Calculated properties

Calculations on Mg3B2N4 (P42/nnm, #134) with r2SCAN yield a theoretical band-gap energy of 2.8 eV.
With HSE06, we obtain for ZnAl2Te4 (I-42m, #121) a theoretical band-gap energy of 2.2 eV.
Calculations on La2LuAlO6 (R-3) with HSE06 yield a theoretical band-gap energy of 6.2 eV.
With HSE06, we obtain for BiTeBr (P3m1, #156) a theoretical band-gap energy of 1.7 eV. In experiments on it, the band gap is 0.62 eV.
Calculations on LiCo3Fe2O8 (R-3m) with r²SCAN+U yield a theoretical band-gap energy of 2.2 eV.
With r2SCAN, we obtain for Eu2AlSiO6 (Fm-3m, #225) a theoretical band-gap energy of 0.0 eV.
With r²SCAN+rVV10, we obtain for Y6Ni2Zn (Immm, #71) (no spin) a theoretical band-gap energy of 0.0 eV.
Calculations on cubic K3Sb with HSE06 yield a theoretical band-gap energy of 1.5 eV. In experiments on it, the band gap is 1.4 eV (cubic, p-type photocathode).